Within HSE06 ΔSCF on r2SCAN+rVV10 geometries, a C atom (in C3H9Si; bonded to 3 H and Si; C-Si 1.86 Å; one of 2 alike) of reacted SiMe3Cl (split into C3H9Si (on O) and Cl (on Zr)) on F-terminated monoclinic ZrO2(001) (7.5 bridging F/nm²) (surface coverage 0.93 nm⁻²) (remark: its lab check passed, but had no case like this; other products may be lower) is found to have a C 1s binding energy (referenced to the vacuum level of the adsorbate-free surface, calibrated to one measured line) of 289.22 eV.

A C atom (in C14H20HfO; bonded to H, 2 C and Hf; one of 3 alike) of reacted Hf(MeCp)2Me(OMe) (rearranged) on adsorbate-free Mo(110) (surface coverage 0.65 nm⁻²) was studied in RPBE ΔSCF on r2SCAN+rVV10 geometries (remark: its lab check passed, but had no case like this; other products may be lower), where its C 1s core-level binding energy (CLBE, Fermi-level reference, aligned to one measured peak) equals 284.56 eV.

Within PBEsol ΔSCF on r2SCAN+rVV10 geometries, a C atom (bonded to 3 H and N; C-N 1.47 Å; one of 3 alike) of intact adsorbed HfCp(NMe2)3 on Si(100)-(2×1) with the dangling bond of every dimer atom saturated by one F (surface coverage 0.85 nm⁻²) (remark: its lab check passed, but had no case like this; partly dissociated, with a bond stretched by over 18%; at best metastable, as a reacted form is lower) is found to have a C 1s binding energy (referenced to the vacuum level of the adsorbate-free surface, calibrated to one measured line) of 291.20 eV.

Within RPBE ΔSCF on r2SCAN+rVV10 geometries, a C atom (bonded to H and 2 C, and to W of the surface; C-C 1.47 to 1.49 Å, C-surface W 2.11 Å) of intact adsorbed Mo(C6H6)2 on adsorbate-free W(110) (surface coverage 0.88 nm⁻²) (remark: its lab check passed, but had no case like this; partly dissociated, with a bond stretched by over 18%) is found to have a C 1s core-level binding energy (CLBE, Fermi-level reference, aligned to one measured peak) of 283.98 eV.

Within HSE06 ΔSCF on r2SCAN+rVV10 geometries, a C atom (bonded to O and 2 C) of intact adsorbed hexafluoroacetylacetone (enol) on bare GaN(10-10) (coverage 1.01 per nm²) (remark: its lab check passed, but had no case like this; at best metastable, as a reacted form is lower; less sure, as electrons probably drifted into a level that the hole pulls down) is found to have a C 1s binding energy (referenced to the vacuum level of the adsorbate-free surface, calibrated to one measured line) of 292.35 eV.

Within r2SCAN ΔSCF on r2SCAN+rVV10 geometries, a C atom (bonded to 3 H and C) of intact adsorbed Pt(MeCp)Me3 on adsorbate-free Co(0001) (surface coverage 1.19 nm⁻²) (remark: its lab check passed, but had no case like this; at best metastable, as a reacted form is lower) is found to have a C 1s core-level binding energy (CLBE, Fermi-level reference, aligned to one measured peak) of 285.18 eV.

A C atom (bonded to 3 H and C; one of 2 alike) of intact adsorbed iPrOH on bare β-Ga2O3(010) (coverage 0.73 per nm²) was studied in PBEsol ΔSCF on r2SCAN+rVV10 geometries (remark: its lab check passed, but had no case like this; the surface is metastable, as it has a lower form), where its C 1s binding energy (referenced to the vacuum level of the adsorbate-free surface, calibrated to one measured line) equals 290.71 eV.

A C atom (in C2H6N; bonded to 2 H and N, and to N of the surface) of reacted Sn(NMe2)4 (split into C4H12N2Sn (on Al and N), C2H6N (on Al and N) and C2H6N (on Al)) on bare AlN (10-10) substrate (surface coverage 0.59 nm⁻²) was studied in r2SCAN ΔSCF on r2SCAN+rVV10 geometries (remark: its lab check passed, but had no case like this; other products may be lower), where its C 1s binding energy (referenced to the vacuum level of the adsorbate-free surface, calibrated to one measured line) equals 291.70 eV.